Calculated properties

harmonic transition-state theory on RPBE//rev-vdW-DF2 gives the reaction Ru(cymene)(chd)* → Ru(cyclo[C(CH(CH2)(CH3))CHCHC(CH3)CHCH])(chd)* + H* on Ru(10-15) precovered with 11.8 H per nm² (1.69 nm² cell, chd: 1,3-cyclohexadiene, cymene: p-cymene) (remark: an adsorbate's ring lies on the surface, and has nearly left its metal; an adsorbed state may be short-lived; it may split as it lands; the barrier may be far too high, as the path may not begin at the reactant's lowest pose; may be too fast, as any rise to the separated fragments isn't counted; the reactant is unbound in this method, so this means little) a log10 of the forward rate coefficient in s⁻¹ at 200 °C of -0.9, a log10 of the forward rate coefficient in s⁻¹ at 300 °C of 1.3 and a log10 of the forward rate coefficient in s⁻¹ at 400 °C of 2.9.
harmonic transition-state theory on RPBE//rev-vdW-DF2 gives the reaction CH3CH2C(O)CHCCCH* + O* → CH2CH2C(O)CHCCCH* + OH* on Ir(100) (remark: a lower path, on which other bonds change too, may exist) a log10 of the forward rate coefficient in s⁻¹ per surface site at 200 °C, for unit coverages of the reactants of -3.4, a log10 of the forward rate coefficient in s⁻¹ per surface site at 300 °C, for unit coverages of the reactants of -0.6, a log10 of the forward rate coefficient in s⁻¹ per surface site at 400 °C, for unit coverages of the reactants of 1.4 and a common logarithm of the rate constant of the back reaction in s⁻¹ per site, at 300 °C and unit coverages of -1.5.
harmonic transition-state theory on optB88-vdW//rev-vdW-DF2 gives the reaction RhCl(CO)2* + H* → Rh(CO)2* + HCl* on Rh(211) precovered with 11.2 H per nm² (1.07 nm² cell) (remark: the same calculation in rev-vdW-DF2 missed its lab check on clean surfaces' barriers; the barrier may be too low, as DFT didn't follow the whole path; DFT didn't follow the whole path; may be too fast, as any rise to the separated fragments isn't counted) a log10 of the forward rate coefficient in s⁻¹ per surface site at 200 °C, for unit coverages of the reactants of 0.3, a log10 of the forward rate coefficient in s⁻¹ per surface site at 300 °C, for unit coverages of the reactants of 2.9 and a log10 of the forward rate coefficient in s⁻¹ per surface site at 400 °C, for unit coverages of the reactants of 4.7.
harmonic transition-state theory on optB88-vdW//rev-vdW-DF2 predicts that the formation of CO* and adsorbed atomic carbon from CCO* on molybdenum (321) precovered with O at an areal density of 18.9 at./nm² (1.11 nm² cell) (remark: the same calculation in rev-vdW-DF2 missed its lab check on clean surfaces' barriers; the surface itself rearranges; the layer rearranges into a lower form than its reference; an adsorbed state may be short-lived; the layer has a lower arrangement that the search missed; counts from the reactant's rearranged layer; may include a further rebuilding of the surface) has a log10 of the forward rate coefficient in s⁻¹ at 200 °C of -3.9, a log10 of the forward rate coefficient in s⁻¹ at 300 °C of -0.8 and a log10 of the forward rate coefficient in s⁻¹ at 400 °C of 1.3.